First-principles data

* rhombohedral AlIn [R-3m], under an applied pressure of 2 GPa: DFT (PBEsol) volume 20.4 Å^3/atom
* rhombohedral Fe3TeO6 [R3]: DFT (PBE) volume 11.4 Å^3/atom
* VNbSiN [R3m]: DFT (r2SCAN) volume 12.5 Å^3/atom
* rhombohedral TaGe2Sb [R3m]: DFT (PBEsol) volume 20.2 Å^3/atom